1. Hf4Zr2TiCrN4 (space group Imm2): PET-OMat-S (machine-learned potential) ΘD (elastic) 414.8 K
2. Ca2SrWO6 (space group C2/m): GGA-PBEsol ΘD (elastic) 394.1 K
3. In2PSb (space group I-42d): GGA-PBEsol ΘD (elastic) 234.3 K
4. Co4GaSn3 (space group Pmmm): PET-OMat-S (machine-learned potential) ΘD (elastic) 231.4 K
5. Sr3OS2 (space group P-3m1): GGA-PBEsol ΘD (elastic) 337.4 K
6. Ti2ZnGe (space group P4/mmm): HSE ΘD (elastic) 472.3 K
7. Y3LuGa4 (space group Cm): MACE-MPA-0 (machine-learned potential) ΘD (elastic) 270.5 K
8. SrMgZn2F8 (space group Cmmm): GGA-PBEsol ΘD (elastic) 384.8 K
9. YCoH6 (space group R-3m): GGA-PBEsol ΘD (elastic) 614.8 K
10. K2AuCuS2 (space group C2/m): GGA-PBEsol ΘD (elastic) 150.6 K
11. Na6OS2 (space group P-3m1): GGA-PBEsol ΘD (elastic) 397.9 K
12. K2RbTlI4 (space group P2/m): GGA-PBEsol ΘD (elastic) 113.2 K